AlCu₅ (P2/m) | SevenNet-l3i5 (machine-learned potential) | bulk elastic modulus: 141 GPa
NbTiPt₆ (P4/mmm) | MACE-MPA-0 (machine-learned potential) | bulk elastic modulus: 247 GPa
Pt₃ZrO (Pm3̄m) | vdW-DF2 | bulk elastic modulus: 144 GPa
KTlCl2 (R-3m) | LDA | bulk elastic modulus: 28 GPa
HgCdSTe (R3m) | PBEsol | bulk elastic modulus: 48 GPa
KScTe2 (R-3m), on the lattice of RbScTe2 | PBEsol | bulk elastic modulus: 26 GPa
Al₃B₃Sb₄As₂ (P3m1) | HSE06 | bulk elastic modulus: 78 GPa
Zn₃Hg₅Se₄Te₄ (P3m1), Cm site ordering, fraction of unlike pairs = 50% | PBEsol | bulk elastic modulus: 49 GPa
MgFePd₆ (Cmcm) | PET-OMat-S (machine-learned potential) | bulk elastic modulus: 116 GPa
FrK₂Ag₃Sb₂ (R3̄m), same cell size and shape as FrRb₂Ag₃Sb₂ | PBEsol | bulk elastic modulus: 16 GPa
ScCr₅ (C2/m) | MACE-MPA-0 (machine-learned potential) | bulk elastic modulus: 154 GPa
CsKNaP (P3̄m1) | SevenNet-l3i5 (machine-learned potential) | bulk elastic modulus: 17 GPa